Computed values

Compound & Space group & Functional & Reflectance (450 nm) [%] & Reflectance (550 nm) [%] & Reflectance (633 nm) [%] & Reflectance (650 nm) [%] \\
\hline
Au1 Ga5 La1 & P4/mmm & DFT-r2SCAN & 65 & 70 & 68 & 67 \\
Se1 Sn1 Y2 & I4$_1$/amd & r2SCAN+rVV10 & 37 & 39 & 39 & 40 \\
Pd1 Rh1 Zr1 & Cmmm & DFT-r2SCAN & 55 & 53 & 54 & 54 \\
DyRhBi & P-62m & DFT-r2SCAN & 47 & 43 & 44 & 45 \\
Al3 Au1 La2 & P6$_3$/mmc & DFT-r2SCAN & 58 & 58 & 59 & 59 \\
SrLaIn & P3m1 & DFT-r2SCAN & 47 & 52 & 54 & 54 \\
Ba1 Nb2 O6 Ta2 & P4/mmm & DFT-r2SCAN & 35 & 43 & 35 & 35 \\
Au3 Y2 Zn6 & P$\bar{6}$2m & DFT-r2SCAN & 64 & 72 & 76 & 76 \\
Y4AgZn3 & R-3m & DFT-r2SCAN & 45 & 46 & 48 & 49 \\
Zr6SnSb2 & P-62m & DFT-r2SCAN & 36 & 49 & 65 & 66 \\
TiVCP & P-6m2 & DFT-r2SCAN & 45 & 51 & 56 & 56 \\
Co4 Ge7 Ti4 & I4/mmm & DFT-r2SCAN & 44 & 46 & 47 & 48 \\
Ga1 Ru2 W1 & Fm$\bar{3}$m & DFT-r2SCAN & 59 & 55 & 52 & 51 \\
SrLaPd5Ge2 & P4/mmm & DFT-r2SCAN & 41 & 49 & 55 & 56 \\
Ca3 Ga3 Si1 & C2/m & DFT-r2SCAN & 49 & 47 & 49 & 50 \\
Ag4 Au4 In1 & I4/mmm & DFT-r2SCAN & 58 & 76 & 87 & 88 \\
Cu4AuZn5 & P4/mmm & DFT-r2SCAN & 47 & 61 & 92 & 93 \\
Ga2 Mg1 Zn2 & I4/mmm & DFT-r2SCAN & 65 & 63 & 65 & 64 \\
In3 Ir2 Sn1 Sr2 & Cm & DFT-r2SCAN & 45 & 46 & 53 & 55 \\
Ca1 Ga3 Sr2 Zn4 & P$\bar{4}$m2 & DFT-r2SCAN & 61 & 59 & 57 & 56 \\
Pd3 Pt1 Sb1 & C2/m & DFT-r2SCAN & 51 & 55 & 58 & 60 \\
Ta5Al3B & P63/mcm & DFT-r2SCAN & 49 & 57 & 54 & 53 \\
As2 Ge1 Sc6 Te3 & C2/m & DFT-r2SCAN & 35 & 36 & 38 & 38 \\
Cu1 Ta5 & C2/m & DFT-r2SCAN & 55 & 61 & 64 & 64 \\
Co2NiAl & I-4m2 & DFT-r2SCAN & 55 & 55 & 55 & 55 \\
Rh6In5Al & Cmmm & DFT-r2SCAN & 42 & 49 & 50 & 49 \\
Sc5Mg4Hf & P4/mmm & DFT-r2SCAN & 53 & 54 & 57 & 57 \\
Ba2 Ge1 N2 & Cmce & DFT-r2SCAN & 26 & 24 & 22 & 22 \\
Bi1 In14 Sn1 & P4/mmm & DFT-r2SCAN & 87 & 87 & 87 & 87 \\
Co2 La8 Ru1 & C2/m & DFT-r2SCAN & 57 & 59 & 61 & 62 \\
Ni21 P6 Sb2 & Fm$\bar{3}$m & DFT-r2SCAN & 49 & 50 & 47 & 47 \\
Pd1 Sb1 & P2$_1$/m & DFT-r2SCAN & 62 & 68 & 70 & 71 \\